Sr2Rh4CuSb3 in P-4m2, #115 by SG4 -> volume per atom 20.4 Å³/atom
SiPb in I-4m2, #119 by AM05 -> volume per atom 23.5 Å³/atom
dihafnium silicide (Hf2Si) in I4/mcm, #140 by DFT (PBEsol) -> DOS within ~0.2 eV of E_F 0.410 states/eV per atom, Hill-averaged shear modulus G_H 105.2 GPa, E_VRH 255.4 GPa, elastic modulus C11 266.7 GPa, elastic modulus C12 93.22 GPa, elastic modulus C13 83.16 GPa
Ca3Nb2O8 in R-3m, #166 by SG4 -> calculated direct band gap 4.196 eV